Ag₈Au₃Cu in C2/m, monoclinic by r2SCAN (remark: doubtful: the cell and its end members may not have kept one structure) => energy of mixing from AuAg2 and CuAg2 in the Immm structure 6.812 meV/atom
Ag₈AuCu₃ in C2/m, monoclinic by LDA (VWN) (remark: doubtful: it includes the strain energy of another functional's geometry) => energy of mixing from AuAg2 and CuAg2 in the Immm structure 20.57 meV/atom